Simulation summary

We ran r2SCAN+rVV10 on Pd5V(010) surface [Cmmm] (11.4 Å film) and found that its net spin moment is 0.20 μB/atom.
When In2Co3O8(110) surface [C2/m] (9.9 Å film) is calculated with HISS, the net spin moment is 0.23 μB/atom.